Simulation summary

- Al2SbP (11-20) [R3m], 8.2-Å-thick slab: r²SCAN calculated E_gap 1.14 eV